bulk monoclinic (P21/c) Hf0.5Zr0.5O2, ordered alloy, clamped to the polar phase's lattice in its (001) plane, twofold axis a along the polar phase's long axis
functional: RPBE on r²SCAN+rVV10 geometries
remark: not checked against measurements
energy relative to the polar phase at that lattice: -74 meV per formula unit